Computed values

CoSi2 [Fm-3m], cleavage through a sheet of interstitial C in the (111) plane, fluorite-type structure, 2.05 C per nm² or 1 per 4 primitive cells of the plane, neutral cell, cut between atomic planes 1.53 Å apart, with Si outermost on both sides by r2SCAN+rVV10 on r2SCAN geometries (remark: not checked against measurements) => change in relaxed work of separation per C atom (bulk-to-surface segregation energy, negative if embrittling) -1.08 eV, relative change in relaxed W$_{sep}$ vs. the pure crystal -9.2 %, relaxed W$_{sep}$ (total for the two surfaces) 3.49 J/m^2
Si$_3$H$_8$* → SiH$_3$SiH$_2$SiH$_2$* + H* over Si-terminated NiSi$_2$(111) in the presence of 1.7 PF$_3$ per nm², 1.15 nm² surface supercell by RPBE//rev-vdW-DF2 (remark: only an estimate, as no saddle converged; it binds differently on the clean surface) => transition-state energy relative to that on the clean surface, both referenced to the gas phase -0.17 eV